DFT results

Task: estimate the optB88-vdW on rev-vdW-DF2 geometries result for an ordered monolayer of the carboxylic acid C19H38O2 (R-COOH → RCOO* + ½ H2, R = octadecyl) on pristine (110) facet of W (remark: not checked against measurements; a small difference, which magnifies errors).
Answer: reaction energy per added molecule (on going from 4.04 to 4.72 per nm², negative if favourable) -4.8 eV

Q: What does ωB97M(2) with measured sublimation enthalpies and rev-vdW-DF2's formation energy of the solid give for the reaction Ti(CH3)Cl3(g) + 7/4 Si2H6(g) → TiSi2(s) + 3/2 SiCl2(g) + 19/4 H2(g) + CH4(g) (remark: the same calculation in ωB97M-V missed its lab check)?
A: The reaction enthalpy at 298 K is -0.07 eV.

Q: What does DFT-HSE06 give for a missing Y atom in cubic yttrium oxide (Ia3̄) (charge -2, spin 1/2, on the Y site with 6 O at a mean 2.28 Å, about C1 symmetry, nucleus: O with 4 Y at 2.26 to 2.33 Å, 2.79 Å from the atom with the most spin) (remark: this charge is never the stable one)?
A: The principal ¹⁷O hyperfine value (smallest in size) is 0.99 MHz, the principal ¹⁷O hyperfine value (middle in size) is 1.03 MHz, the principal ¹⁷O hyperfine value (largest in size) is -20.6 MHz and the core-polarization part of the isotropic ¹⁷O hyperfine coupling is 5.93 MHz.

Task: estimate the transition-state theory on optB88-vdW//r2SCAN+rVV10 result for the reaction Ru(EtCp)2 → C14H17Ru* + H* (by C-H scission; Ru(EtCp)2 = bis(ethylcyclopentadienyl)ruthenium) at a full inhibitor layer of iodoethane (bound by EtI → C2H5* + I*; 2.7 per nm²), less one molecule per cell, on clean (111) surface of copper (1.48 nm² cell, gas at 10 Pa) (remark: not checked against measurements; an unconfirmed saddle; with estimated vibrations).
Answer: Arrhenius activation energy of the reaction from the adsorbed state (250 °C) 1.02 eV, log10 of the rate constant of the reaction from the adsorbed state in s⁻¹ (250 °C) 4.1, log10 of the reverse rate constant in s⁻¹ (250 °C) 6.2 and log10 of the reaction probability per collision (250 °C) -3.4

Task: estimate the scalar-relativistic PBE0 result for the I + Lu system (two neutral atoms in free space) (lowest electronic state found, spin-unrestricted) (remark: unlike r2SCAN's).
Answer: net number of unpaired spins (0.4 Å apart) 2, net number of unpaired spins (1 Å apart) 0.00, net number of unpaired spins (1.2 Å apart) 2, net number of unpaired spins (1.3 Å apart) 2 and net number of unpaired spins (1.6 Å apart) 0.00

Q: What does r2SCAN+rVV10 give for AlMe2Cl adsorbed on bare TiN(111), ending in Ti (coverage 1.08 per nm², reacted: split into AlCH3 (on Ti), CH3 (on Ti) and Cl (on Ti), 1 Al-C and 1 Al-Cl bonds opened) (remark: this method missed its lab check; the slab's magnetism is unchecked; the slab's magnetism is probably much exaggerated; counts from the monomer, though the vapour can be largely dimers; other products may be lower)?
A: The reactive adsorption energy from the gas (negative if exothermic) is -4.78 eV.

Task: estimate the LAK on r2SCAN geometries result for an O atom (bonded to 4 Zn; 3.21 Å from the defect) at an O vacancy (charge +2; the missing O was bonded to 2 Ga and 1 Zn; nearest metals Ga at 1.6 Å, Zn at 1.9 Å, Zn at 2.5 Å, Ga at 2.8 Å and Zn at 3.1 Å) in amorphous InGaZnO₄ (remark: such values missed their lab check; a learned potential made the glass; includes a lasting rearrangement of the glass).
Answer: quadrupole coupling C_Q of ¹⁷O -1.58 MHz

Q: What does transition-state theory on HSE06-D3(BJ)//r2SCAN+rVV10 give for the etch step (*O)(*Si)(*SiH)SiF + HF(g) + H2O(g) → (*Si)(*SiH)SiF2···*OH + H2O(g) (HF adding across the Si-O back bond, with H2O as the proton's relay; O inserted in one of its back bonds) on H/Si(100)-(2×1) with H-Si-Si-H dimers (1.18 nm² cell) (remark: r2SCAN+rVV10 missed its lab check on barriers; the products lie above the transition state)?
A: The log10 of the rate constant of crossing the barrier in s⁻¹ (from the adsorbed state, 25 °C) is -1.2, the log10 of the rate constant of crossing the barrier in s⁻¹ (from the adsorbed state, 250 °C) is 4.0 and the log10 of the rate constant of crossing the barrier in s⁻¹ (from the adsorbed state, 600 °C) is 6.7.